## Si₂O≡Si• centre near the interface of SiO2 on Si0.75Ge0.25(001) pseudomorphically strained to Si, 0.7 Å into the Si0.75Ge0.25 from interface 2, total charge 0, reaction: Si-H → bare Si + H in a nearby bond
RPBE + transition-state theory with a kT/h prefactor results
remark: one path at one site in one model; the same calculation in HSE06 missed its lab check
log10 of the zero-point-corrected forward rate per second (at 125 °C): -19.7
log10 of the zero-point-corrected forward rate per second (at 400 °C): -6.2
log10 of the zero-point-corrected reverse rate per second (at 125 °C): 4.9
log10 of the zero-point-corrected reverse rate per second (at 400 °C): 8.4

## O-deficient, Ga-doped monoclinic HfO2 (P21/c), 18.8% of cation sites holding Ga and 4.69% of O sites empty for charge neutrality, stress-free, one quasi-random Hf26Ga6O61 cell
r2SCAN+rVV10 results
remark: not checked against measurements
Hill bulk modulus: 190 GPa
Hill shear modulus: 85 GPa